Calculated properties

With PBEsol, we obtain for omega-phase titanium a density of states within about 0.2 eV of the Fermi level of 0.989 states/eV per atom and a mean Fermi velocity of 2.176 10⁵ m/s.